Compound & Case & Functional & Remark & Defect level (0/-1) measured from the valence band edge of monoclinic HfO$_{2}$ [eV] \\
\hline
H interstitial (H_i) near the interface, m-HfO$_{2}$(001) on a-SiO$_{2}$ & 3.4 Å from interface 2 in a-SiO$_{2}$, bonded to 1 O for q = +1 and to 1 Si for q = -1 & r²SCAN & one site in one model; a metastable level in HSE06; the same calculation in HSE06 missed its lab check & 1.84 \\